Computed values

| formula | system | theory | remark | apparent barrier (transition state vs. separated reactants) [eV] | reaction barrier from the adsorbed state [eV] | ΔE<sub>rxn</sub> (separated reactants → adsorbed products) [eV] | overall reaction energy, separated reactants to separated products [eV] |
|---|---|---|---|---|---|---|---|
| amorphous SiO2 with 4.1 OH per nm² | reaction O-H* + Ru(EtCp)2 → O-Ru(EtCp)* + EtCpH (Ru(EtCp)2 = bis(ethylcyclopentadienyl)ruthenium) at a full inhibitor layer of trimethoxy(phenyl)silane (bound by SiPh(OMe)3 + H* → SiC8H11O2* + CH4O; 2.1 per nm²), less one molecule per cell,, 1.45 nm² cell | r2SCAN+rVV10 | not checked against measurements; one patch of a glass that a learned potential made; the reference layer relaxed to a lower form; the slab has a lower form | 0.98 | 1.93 | 0.34 | 2.06 |